Calculated properties

| compound | symmetry | case | method | remark | result |
|---|---|---|---|---|---|
| the reaction TiCl* → Ti* + Cl* on Al-terminated Al3Ti(110) precovered with 5.7 Al(CH3) per nm² | - | 1.4 nm² cell | rev-vdW-DF2 | this method missed its lab check on clean surfaces' barriers; the layer rearranges into a lower form than its reference; an adsorbed state may be short-lived; the layer has a lower arrangement that the search missed; the search may have missed a lower arrangement of the layer; no saddle, and the path may rise further | maximum of the proposed path's energy profile (separately adsorbed products set to zero) 0.61 eV |
| diamond (Fd-3m) with 3.12% of the C atoms replaced by Sn (5.5×10²¹ cm⁻³) | - | periodically repeated neutral dopants, lattice constants fixed at the undoped r2SCAN values, no SOC | DFT (r2SCAN) | not checked against measurements | cell volume times rms matrix element of the dopant potential between conduction states separated by 1.25 Å⁻¹ and lying 0.34 eV from the band edge 36 eV Å³ |
| orthorhombic antipolar HfO<sub>2</sub> (space group No. 61, Pbca) containing magnesium on 6.25% and niobium on 12.5% of its cation sites | - | σ = 0, single SQS configuration, Hf<sub>26</sub>Nb<sub>4</sub>Mg<sub>2</sub>O<sub>64</sub> | DFT-PBEsol | not checked against measurements | energy relative to the polar orthorhombic Pca2_1 phase -10.8 meV per formula unit |
| InAlP<sub>2</sub> | P-4m2, tetragonal | magnesium interstitial defect (Mg<sub>i</sub>), under the most favourable growth conditions for the dopant, Δμ_Mg = -0.87 eV relative to the elemental phase | r2SCAN with HSE06 band edges | a lower state may be missing; not checked against measurements | E<sub>form</sub> at the VBM (q = +2) -0.39 eV; formation energy with the Fermi level at midgap 1.88 eV |
| Si-Si bond oxidation intermediate of SiF<sub>3</sub>-SiH<sub>2</sub>OH (cluster model of Si) with HO<sub>2</sub>⁻ in aqueous solution | - | 3 further explicit waters, etchant at 1 mol/L, multistep oxidation; at this point: adduct | ωB97M-V/SMD//B3LYP-D4 | - | Wiberg bond index (WBI) for the Si-Si bond to the departing group 0.83; charge of the central Si in Knizia's intrinsic atomic orbital scheme 1.62 e; partial charge on the leaving silicon from intrinsic atomic orbital analysis 0.72 e; Wiberg bond index (WBI) for the new Si-O bond 0.55 |
| two-step thermal ALD of Rh on Rh(100), with a [RhCl(PF₃)₂]2 dose followed by a H₂O dose | - | doses: 10 Pa for 2 s then 100 Pa for 10 s, with 5 s purges | a mean-field microkinetic model on r2SCAN+rVV10//rev-vdW-DF2 (worse than guessing on published processes) | this model missed its lab check; saturation is unsure, as dense layers rebuild the surface; no growth of Rh, with solid Rh2O3 favoured; that may be false, as this functional puts deposition too far uphill; not yet steady | net Rh growth per cycle at 100 °C 0.036 atoms/nm² |
| hafnium zirconate | Pc, monoclinic | hydrogen–tantalum defect pair (H<sub>i</sub>–Ta<sub>Hf</sub>), polar orthorhombic phase, Hf and Zr in alternate (001) planes, charge -1, spin 1/2, about C1 symmetry, nucleus: O with 1 Hf at 2.09 Å, 1 H at 2.10 Å, 2 Zr at 2.10 to 2.43 Å and 1 Ta at 2.20 Å, 2.2 Å from the atom with the most spin | DD-PBE0 on HSE06 geometries | - | ¹⁷O A<sub>iso</sub> 0.14 MHz; A<sub>dip</sub>(¹⁷O) (A∥ = A<sub>iso</sub> + 2A_dip) -4.12 MHz; ¹⁷O C<sub>Q</sub> -1.54 MHz; atomic spin population (Voronoi partitioning) 0.039 electrons |
| amorphous In-Ga-Zn oxide (In:Ga:Zn = 3:2:1) | - | O atom (bonded to 3 In; 3.76 Å from the defect) at an O vacancy holding one H (charge -1; as H on metal; the missing O was bonded to 1 In, 2 Ga and 1 Zn; nearest metals Ga at 1.8 Å, In at 1.9 Å, Ga at 2.3 Å, Zn at 2.3 Å and Ga at 3.5 Å) | LAK on r2SCAN geometries | such values missed their lab check; a learned potential made the glass; metals trap two of the electrons, and in HSE06 such forms are almost never as stable as charge +1 | ¹⁷O quadrupolar coupling constant C_Q -4.30 MHz |